triclinic Li2AgAuP4 in P1, No. 1, superlattice with a 2 + 2 repeat by DFT (PBEsol) (remark: doubtful: the gap is so narrow that the bands may be crossed or inverted) -> computed band gap 0.13 eV